First-principles data

According to B2GP-PLYP-D3(BJ)//ωB97X-D3(BJ), gaseous TiF3(OH) (name: trifluoro(hydroxo)titanium) (remark: not checked against measurements) has a VIE of 13.13 eV, an adiabatic IP of 12.09 eV, a vertical electron affinity EA_v of 0.24 eV, an AEA of 1.22 eV and an anion vertical electron detachment energy (VEDE) of 2.14 eV. At the ωB97M-V//ωB97X-D3(BJ) level, gaseous C5F12 (name: perfluoropentane) (remark: probably too low, as the hole spreads too widely) shows a VIE of 12.63 eV. According to ωB97M-V//ωB97X-D3(BJ), gaseous BMe2(OSiH3) (name: dimethyl(siloxy)borane) (remark: not checked against measurements) has a VIE of 10.35 eV and an adiabatic IP of 9.46 eV. At the r2SCAN-D4//ωB97X-D3(BJ) level, gaseous GeClBr3 (name: tribromochlorogermane) (remark: this method's mean absolute error is over its lab check's limit) shows a VIE of 10.27 eV. According to ωB97M-V//ωB97X-D3(BJ), gaseous BiI (name: bismuth monoiodide) (remark: not checked against measurements) has a VIE of 7.83 eV and an adiabatic IP of 7.84 eV. According to ωB97M-V//ωB97X-D3(BJ), gaseous CoCl2Br (name: bromodichlorocobalt) (remark: not checked against measurements) has a VIE of 10.85 eV, an adiabatic ionization energy (AIE) including structural rearrangement of the cation of 10.06 eV and an AEA of 4.64 eV. At the PBE0-D3(BJ)//ωB97X-D3(BJ) level, gaseous SbPhCl2 (name: dichloro(phenyl)antimony) (remark: not checked against measurements) shows a VIE of 9.24 eV, an adiabatic IP of 8.82 eV, a vertical electron affinity EA_v of 0.50 eV, an AEA of 1.75 eV and an anion vertical electron detachment energy (VEDE) of 3.26 eV. At the ωB97M-V//ωB97X-D3(BJ) level, gaseous V(OMe)4 (name: tetramethoxovanadium) (remark: not checked against measurements) shows a VIE of 7.79 eV, an adiabatic IP of 7.08 eV, a vertical electron affinity EA_v of 0.46 eV, an AEA of 1.41 eV and an anion vertical electron detachment energy (VEDE) of 2.17 eV. At the CCSD(T)//ωB97X-D3(BJ) level, gaseous RuCl2Br2 (name: dibromodichlororuthenium) (remark: not checked against measurements) shows a VIE of 9.22 eV, an adiabatic IP of 9.25 eV, a vertical electron affinity EA_v of 2.96 eV, an AEA of 4.09 eV and an anion vertical electron detachment energy (VEDE) of 4.67 eV. According to B2GP-PLYP-D3(BJ)//ωB97X-D3(BJ), gaseous Ga(SiH3)3 (name: tris(silyl)gallium) (remark: not checked against measurements) has a VIE of 8.99 eV, an adiabatic IP of 8.14 eV, a vertical electron affinity EA_v of 1.08 eV, an AEA of 1.36 eV and an anion vertical electron detachment energy (VEDE) of 1.90 eV. At the B2GP-PLYP-D3(BJ)//ωB97X-D3(BJ) level, gaseous Ru(CO)(CNMe) (name: carbonyl(methyl isocyanide)ruthenium) (remark: not checked against measurements; a ground state's spin is unsure) shows a VIE of 7.00 eV, an adiabatic IP of 6.76 eV, a vertical electron affinity EA_v of 0.58 eV and an AEA of 1.15 eV. At the CCSD(T)//ωB97X-D3(BJ) level, gaseous SnMeCl2 (name: dichloro(methyl)tin) (remark: not checked against measurements) shows a VIE of 8.72 eV, an adiabatic IP of 7.78 eV, a vertical electron affinity EA_v of 2.49 eV, an AEA of 3.17 eV and an anion vertical electron detachment energy (VEDE) of 3.61 eV. At the r2SCAN-D4//ωB97X-D3(BJ) level, gaseous ZnMe(CH2SiMe3) (name: methyl(trimethylsilylmethyl)zinc) (remark: this method's mean absolute error is over its lab check's limit) shows a VIE of 8.51 eV. At the PBE0-D3(BJ)//ωB97X-D3(BJ) level, gaseous OF2 (name: oxygen difluoride) (remark: not checked against measurements) shows a VIE of 13.11 eV, an adiabatic electron affinity (AEA) with a strongly stretched anion geometry of 2.55 eV and a negative-ion vertical detachment energy (ion considerably stretched) of 3.95 eV. According to ωB97M-V//ωB97X-D3(BJ), gaseous ZnEt(iBu) (name: ethyl(isobutyl)zinc) has a VIE of 8.60 eV. According to B2GP-PLYP-D3(BJ)//ωB97X-D3(BJ), gaseous C2H5Br (name: bromoethane) has a VIE of 10.21 eV and an adiabatic IP of 10.13 eV. According to ωB97M-V//ωB97X-D3(BJ), gaseous ClF2 (name: chlorine difluoride) (remark: not checked against measurements) has a VIE of 12.70 eV, an adiabatic IP of 10.69 eV, a vertical electron affinity EA_v of 3.50 eV, an AEA of 4.64 eV and an anion vertical electron detachment energy (VEDE) of 5.23 eV. According to ωB97M-V//ωB97X-D3(BJ), gaseous Si(nPr)Cl3 (name: trichloro(propyl)silane) (remark: not checked against measurements) has a VIE of 10.98 eV, an adiabatic IP of 10.05 eV and an anion vertical electron detachment energy (VEDE) of 2.44 eV. At the PBE0-D3(BJ)//ωB97X-D3(BJ) level, gaseous CoOI (name: iodooxocobalt) (remark: not checked against measurements; includes a large, rough spin-orbit shift) shows a VIE of 9.70 eV. At the ωB97M-V//ωB97X-D3(BJ) level, gaseous Os(OH)2 (name: dihydroxoosmium) (remark: not checked against measurements; a ground state's spin is unsure; not a one-electron transition, so may not be a spectrum's first strong band) shows a VIE of 8.39 eV. According to ωB97M-V//ωB97X-D3(BJ), gaseous TeO2Cl (name: chlorodioxotellurium) (remark: not checked against measurements) has a VIE of 10.69 eV, an adiabatic ionization energy (AIE) including structural rearrangement of the cation of 9.42 eV, a vertical electron affinity EA_v of 4.09 eV and an anion vertical electron detachment energy (VEDE) of 4.66 eV. According to PBE0-D3(BJ)//ωB97X-D3(BJ), gaseous Hf(NMe2)2(OH)2 (name: bis(dimethylamido)dihydroxohafnium) (remark: not checked against measurements) has a VIE of 7.31 eV and an adiabatic IP of 6.86 eV. According to ωB97M-V//ωB97X-D3(BJ), gaseous Re(OH)3 (name: trihydroxorhenium) (remark: not checked against measurements) has a VIE of 7.83 eV, a vertical electron affinity EA_v of 0.30 eV, an AEA of 0.60 eV and an anion vertical electron detachment energy (VEDE) of 1.68 eV. At the B2GP-PLYP-D3(BJ)//ωB97X-D3(BJ) level, gaseous GaCl2(NH2) (name: amidodichlorogallium) shows a VIE of 10.38 eV. At the ωB97M-V//ωB97X-D3(BJ) level, gaseous GeMe3Et (name: ethyltrimethylgermane) (remark: not checked against measurements) shows a VIE of 9.61 eV and an adiabatic IP of 8.50 eV. At the B2GP-PLYP-D3(BJ)//ωB97X-D3(BJ) level, gaseous InMe2Et (name: ethyldimethylindium) (remark: not checked against measurements) shows a VIE of 8.55 eV, an adiabatic IP of 7.52 eV, an AEA of 0.23 eV and an anion vertical electron detachment energy (VEDE) of 0.95 eV. At the B2GP-PLYP-D3(BJ)//ωB97X-D3(BJ) level, gaseous VF4 (name: vanadium tetrafluoride) (remark: not checked against measurements; a structure keeps a stray imaginary mode) shows a VIE of 10.41 eV, an adiabatic IP of 10.19 eV, a vertical electron affinity EA_v of 2.23 eV and an AEA of 3.12 eV. According to B2GP-PLYP-D3(BJ)//ωB97X-D3(BJ), gaseous Al(C5Me5)Me2 (name: dimethyl(pentamethylcyclopentadienyl)aluminium) (remark: not checked against measurements) has a VIE of 7.30 eV and an adiabatic IP of 6.99 eV. According to r2SCAN-D4//ωB97X-D3(BJ), gaseous VCl3(OEt) (name: trichloro(ethoxo)vanadium) (remark: not checked against measurements) has a VIE of 8.26 eV, an adiabatic IP of 7.99 eV, a vertical electron affinity EA_v of 2.20 eV, an AEA of 2.81 eV and an anion vertical electron detachment energy (VEDE) of 3.21 eV. At the B2GP-PLYP-D3(BJ)//ωB97X-D3(BJ) level, gaseous SiF(OEt) (name: ethoxofluorosilicon) (remark: not checked against measurements) shows a VIE of 9.93 eV and an adiabatic IP of 9.23 eV. According to r2SCAN-D4//ωB97X-D3(BJ), gaseous TiF(NMe2) (name: (dimethylamido)fluorotitanium) (remark: not checked against measurements) has a VIE of 6.67 eV, an adiabatic IP of 6.55 eV, a vertical electron affinity EA_v of 0.37 eV, an AEA of 0.42 eV and an anion vertical electron detachment energy (VEDE) of 0.49 eV. At the B2GP-PLYP-D3(BJ)//ωB97X-D3(BJ) level, gaseous TeO2F (name: fluorodioxotellurium) (remark: not checked against measurements) shows a VIE of 11.31 eV, an adiabatic ionization energy (AIE) including structural rearrangement of the cation of 9.95 eV, a vertical electron affinity EA_v of 4.08 eV and an anion vertical electron detachment energy (VEDE) of 4.57 eV.